First-principles data

[r²SCAN+rVV10] mercuric selenide (HgSe) in Pa3̄, cubic: density = 8.92 g/cm³, energy above competing phases = 67 meV/atom, cohesive energy = 1.89 eV/atom, states at Fermi level = 0.02 per eV per atom [lab value: HgSe (F-43m): cohesive energy 1.82 eV per atom (298 K); HgSe (tiemannite, F-43m): density 8.19 g/cm³]